{"compound": "the reaction MoOF3* → MoOF2* + F* on Mo(111)", "method": "r2SCAN+rVV10//rev-vdW-DF2", "remark": "the same calculation in rev-vdW-DF2 missed its lab check; no saddle was found on the path; the top lies below the separated reactants or products", "energy of the proposed path's top above the adsorbed reactant [eV]": -0.01}
{"compound": "reaction Ru(CH3NC(CH2)NCH3)(Me-amd)* → Ru(Me-amd)* + CH3NC(CH2)NCH3* on Ru(10-11)", "system": "Me-amd: N,N'-dimethylacetamidinate", "method": "rev-vdW-DF2", "remark": "this method missed its lab check; no saddle was found on the path", "energy of the proposed path's top above the adsorbed reactant [eV]": 1.85}
{"compound": "reaction Ti(N(CH3)2)3* → Ti(N(CH3)2)2* + N(CH3)2* on Si-terminated C54-TiSi2(111)", "method": "rev-vdW-DF2", "remark": "this method missed its lab check; no saddle, as the path falls straight to the products", "energy of the proposed path's top above the adsorbed reactant [eV]": 0.27}